[RPBE ΔSCF on r2SCAN+rVV10 geometries] bare (0001)-oriented ruthenium surface, surface Ru atom (bonded to H and 9 Ru; level with the adsorbate-free surface's top heavy atom) beside intact adsorbed Mo(NtBu)2(NMe2)2, coverage = 0.63/nm2 (remark: its lab check passed, but had no case like this; partly dissociated, with a bond stretched by over 18%): Ru 3d5/2 core-level binding energy relative to EF (calibrated against one experimental peak) = 279.65 eV, Ru 3d5/2 BE shift from the substrate signal = -0.35 eV
[PBEsol ΔSCF on r2SCAN+rVV10 geometries] clean RuAl(110), Ru atom (bonded to 4 C, and to 2 Ru and 2 Al of the surface) of intact adsorbed (benzene)(1,3-cyclohexadiene)ruthenium, coverage = 1.00/nm2 (remark: its lab check passed, but had no case like this; partly dissociated, with a bond stretched by over 18%; its calibration, in a metal, may not carry over; at best metastable, as a reacted form is lower; less sure for a transition metal in a compound): Ru 3d5/2 core-level binding energy relative to EF (calibrated against one experimental peak) = 279.43 eV
[RPBE ΔSCF on r2SCAN+rVV10 geometries] bare (110)-oriented tungsten surface, Ru atom (bonded to 6 C, and to 4 W of the surface) of intact adsorbed Ru(EtCp)2, coverage = 0.88/nm2 (remark: its lab check passed, but had no case like this; partly dissociated, with a bond stretched by over 18%; its calibration, in a metal, may not carry over; less sure for a transition metal in a compound): Ru 3d5/2 core-level binding energy relative to EF (calibrated against one experimental peak) = 279.96 eV
[HSE06 ΔSCF on r2SCAN+rVV10 geometries] a-HfO₂ with F coverage of 6.7 nm⁻², Ru atom (bonded to 10 C, and to Hf of the surface) of intact adsorbed RuCp2, coverage = 0.84/nm2 (remark: its lab check passed, but had no case like this; one small patch, and a learned potential made the glass; the surface is metastable, as it has a lower form; its calibration, in a metal, may not carry over; less sure for a transition metal in a compound): Ru 3d5/2 core-level binding energy (CLBE, from the surface's pre-adsorption vacuum level, aligned to one measured peak) = 286.30 eV